Computed values

compound & case & method & remark & result \\
\hline
vacuum-separated Hf$_{0.5}$Zr$_{0.5}$O$_2$ ($\bar{1}$11) slab containing 6 cation layers and constructed from the monoclinic structure (space group P21/c) & Hf and Zr in alternate planes, with 2 H2O taken up on each face, doped with 1 Ge for Hf per 44 Å² cell, dopants in the middle layers & LDA on r2SCAN+rVV10 geometries & not checked against measurements; sensitive to the arrangement of H; its sign can depend on which middle layer the dopants took & dopant-induced change in the vacuum energy difference across the slab (surface with higher E$_{vac}$ before doping minus the opposite surface) 0.02 eV \\
a free-standing (001) film of 6 cation layers cut from polar orthorhombic (Pca21) Hf0.5Zr0.5O2 & polar axis c, Hf and Zr in alternate planes, 1×2 cell, with 2 × (OH⁻ added on the positive face and H⁺ added on the negative face), doped with 2 Dy for Hf and 1 O vacancy per 53 Å² cell, dopants in the outermost cation layer at the polarization's positive face & r2SCAN+rVV10 & not checked against measurements; includes a lasting rearrangement of the host; sensitive to the arrangement of H & ΔE$_{vac}$(doped) − ΔE$_{vac}$(undoped) with ΔE$_{vac}$ taken as positive minus negative polar face -0.19 eV \\